Compound & Symmetry & Theory & Total magnetic moment per atom [μB per atom] \\
\hline
monoclinic AgBi$_{2}$Se$_{3}$Cl & P2$_{1}$/m & r²SCAN+rVV10 & 0.00 \\